First-principles data

Calculations on Al8Ni6Pt4TiZn [I4/mmm] with DFT-PBEsol yield an enthalpy of formation of -0.75 eV atom⁻¹. With r²SCAN+U, we obtain for O13P2TiW2 [P2_1] (element: O) an energy to create one oxygen vacancy on a crystal facet of 2.82 eV. With DFT-r2SCAN, we obtain for the (101) surface of Ge3Ni2Zn [P-4m2] (treated as non-magnetic) a surface energy γ of 1.00 J m-2. With r²SCAN+rVV10, we obtain for CaO2Y [P4/mmm] a cell volume per atom of 13.5 Å3/atom.